Simulation summary

DFT-PBEsol gives ZnBr3 [C2] (remark: without LO-TO splitting) a highest Γ-point phonon frequency of 224 cm-1. DFT-r2SCAN gives SrSnN [P4/nmm, #129] a N(E) within ~0.2 eV of EF of 0.182 states/eV per atom, a direction-averaged ωp of 5.083 eV, a basal-plane Drude plasma energy ħω_p of 6.136 eV, a Drude ħω_p (c-axis component) of 1.486 eV, a mean ρ0 × λ over crystal directions of 22.23 10⁻¹⁶ Ω m² and an in-plane ρλ product of 15.63 10⁻¹⁶ Ω m². DFT (LDA) predicts that BiAsSe [C2/m, #12] has a lowest optical phonon frequency at Γ (imaginary shown as negative) of -40.62 cm-1. PET-OMat-S (machine-learned potential) gives TiRh4Zn2Ga [P4/mmm] (remark: without LO-TO splitting) a highest Γ-point phonon frequency of 271 cm-1.